Computed values

1. Sn2GeSSe5 (Cm): r2SCAN+rVV10 energy relative to the composition-weighted average of Sn3SSe5 and Ge3SSe5 in their P31m forms 12.31 meV per atom